Calculated properties

At the DFT (PBEsol) level, randomly placed P atoms on Si sites in TiSi2 (Fddd) (2.9 per 100 lattice sites, or 4% of the Si sites) shows an electronic density of states at the Fermi energy, N(EF) of 0.36 states/(eV atom).